DFT results

1. monoclinic HfO2 (P21/c), interstitial F, charge -1, atom: Hf with 7 O at 2.05 to 2.29 Å and 1 F at 2.14 Å, 2.1 Å from the defect: r2SCAN meta-GGA ground-state Bader charge of Hf 2.67 e, change in Hf Bader charge relative to the perfect crystal 0.02 e